Task: estimate the HSE result for Ba2AlGaSn2H2 in P3m1 (2 + 2 superlattice).
Answer: calculated bandgap energy 1.0 eV

Q: What does DFT-LDA give for PtRhIn4 in P4/mmm (1 + 1 superlattice)?
A: The calculated bandgap energy is 0.0 eV.

Q: What does HSE give for PdAgAuSe in Amm2 (1 + 1 superlattice)?
A: The calculated bandgap energy is 0.0 eV.

Q: What does GW (G0W0@HSE06) give for PbSe2 in Pnnm?
A: The calculated bandgap energy is 1.1 eV.

Task: estimate the GGA-PBEsol result for Ca6Sn2O in P-3m1.
Answer: calculated bandgap energy 0.0 eV

Q: What does GGA-PBEsol give for Al4N2PAs in Amm2?
A: The calculated bandgap energy is 0.0 eV.

Q: What does HSE give for NbCuNi in Pma2 (2 + 2 superlattice)?
A: The calculated bandgap energy is 0.0 eV.

Q: What does r²SCAN+rVV10 give for SnZnSSe in P3m1?
A: The calculated bandgap energy is 1.1 eV.

Task: estimate the HISS result for a 2D form of GaAlSeS.
Answer: calculated bandgap energy 3.1 eV

Q: What does GGA-PBEsol give for Sr2AlInBi4 in P4/mmm (1 + 1 superlattice)?
A: The calculated bandgap energy is 0.0 eV.

Q: What does DFT-LDA give for Mg2SnGeO6 in C2/m (1 + 1 superlattice)?
A: The calculated bandgap energy is 2.6 eV.

Task: estimate the TM result for HfZrB in P2/m (1 + 1 superlattice).
Answer: calculated bandgap energy 0.0 eV

Task: estimate the GGA-PBEsol result for MgHgS2 in I-42d.
Answer: calculated bandgap energy 1.2 eV

Task: estimate the AM05 result for MnNbCo4 in F-43m (1 + 1 superlattice).
Answer: calculated bandgap energy 0.0 eV

Task: estimate the r²SCAN-L result for KNaYb2Se4 in P-6m2 (1 + 1 superlattice) (remark: 4f levels left out).
Answer: calculated bandgap energy 2.3 eV

Task: estimate the SCAN result for a sheet of InGaSe2 (two layers, turned 180°, Se over Se).
Answer: calculated bandgap energy 1.5 eV